Calculated properties

## the reaction CH3CH(CH3)OH* → CH3C(CH3)OH* + H* on Ru(0001) precovered with 0.6 cymene per nm², 1.59 nm² cell, cymene: p-cymene
RPBE//rev-vdW-DF2 results
remark: the reactant is unbound in this method, so this means little
Ea from the adsorbed reactant: 1.18 eV

## the reaction cyclo[CH2CH2CH2CH2CH2CH2]* → cyclo[CH2CH2CH2CH2CH2CH]* + H* on Rh(100)
rev-vdW-DF2 results
remark: this method missed its lab check
Ea from the adsorbed reactant: 0.45 eV
TS energy vs. gas-phase reactant: -0.29 eV

## reaction MoCp2Cl2* → Mo(cyclo[CCHCHCHCH])CpCl2* + H* on Mo(110) precovered with 9.1 CO per nm², supercell area of 1.75 nm²
r2SCAN+rVV10//rev-vdW-DF2 results
remark: the same calculation in rev-vdW-DF2 missed its lab check on clean surfaces' barriers; an adsorbed state may be short-lived
Ea from the adsorbed reactant: 1.31 eV

## reaction Ni(dmap)2* → Ni(dmap)* + dmap* on Ni/Si-terminated NiSi(111) precovered with 3.9 I per nm², 1.54 nm² cell, dmap: 1-dimethylamino-2-propoxide
RPBE//rev-vdW-DF2 results
Ea from the adsorbed reactant: 0.28 eV

## H loss from SiH3CH3* to give SiH2CH3* and H* on the Si-terminated (112) facet of tetragonal-phase MoSi2 already carrying 5.6 I adatoms per nm², supercell area of 1.24 nm²
r2SCAN+rVV10//rev-vdW-DF2 results
remark: the same calculation in rev-vdW-DF2 missed its lab check on clean surfaces' barriers; the surface itself rearranges; the barrier may be far too high, as the path may not begin at the reactant's lowest pose; the layer rearranges into a higher form than its reference, and a lower one may exist; the search may have missed a lower arrangement of the layer
Ea from the adsorbed reactant: 1.01 eV

## reaction Pt(CH3)3(Cp)* → Pt(cyclo[CCHCHCHCH])(CH3)3* + H* on Pt(111)
r2SCAN+rVV10//rev-vdW-DF2 results
remark: the same calculation in rev-vdW-DF2 missed its lab check; the barrier may be too low, as DFT didn't follow the whole path
Ea from the adsorbed reactant: 0.63 eV
TS energy vs. gas-phase reactant: -1.03 eV

## reaction Al(N(CH3)2)* → Al* + N(CH3)2* on Al/Rh-terminated RhAl(110) precovered with 15.8 Al per nm², supercell area of 1.01 nm²
RPBE//rev-vdW-DF2 results
remark: the surface itself rearranges
Ea from the adsorbed reactant: 0.40 eV
reverse barrier height, Eb,rev, from products at infinite separation on the surface: 0.04 eV
transition-state energy relative to that on the clean surface, both referenced to the gas phase: -0.12 eV

## reaction Ta((CH3)3CN)(N(CH3)2)3(NH3)* → Ta((CH3)3CN)(HN(CH3)2)(N(CH3)2)2(NH2)* on N-terminated ε-TaN(10-11)
rev-vdW-DF2 results
remark: this method missed its lab check; a pose with a barely broken bond is lower; further bonds break past the saddle
Ea from the adsorbed reactant: 0.99 eV